Computed values

At the r²SCAN on HSE06 geometries level, the P_Si-F_O complex in alpha-quartz silicon dioxide (charge +1, spin 1/2, about C1 symmetry, nucleus: O with 1 P at 1.54 Å and 1 Si at 1.69 Å, 1.54 Å from the atom with the most spin) (remark: this charge is never the stable one; in a test radical the isotropic part was over 25% off the all-electron value) shows an isotropic ¹⁷O HFCC of -49.1 MHz and a ¹⁷O anisotropic HFCC A_aniso (A∥ = A_iso + 2A_aniso) of -20.1 MHz. At the HSE level, Tc on the Ga site in InGaZnO<sub>4</sub> (P2/m, monoclinic) (Ga and Zn ordered in rows, charge +2, spin 1, about Cs symmetry, nucleus: O with 1 Tc at 1.83 Å, 1 Ga at 2.01 Å and 1 Zn at 2.11 Å, 1.83 Å from the atom with the most spin, mean of 2 alike) shows an isotropic ¹⁷O HFCC of -4.15 MHz, a ¹⁷O anisotropic HFCC A_aniso (A∥ = A_iso + 2A_aniso) of -10.0 MHz, a ¹⁷O quadrupolar coupling constant CQ of 6.12 MHz, a η_EFG of 0.46, a spin-up minus spin-down electron count in the atom's Voronoi cell of 0.099 electrons and a s contribution to the site's PAW-sphere spin magnetisation of 0.001 electrons.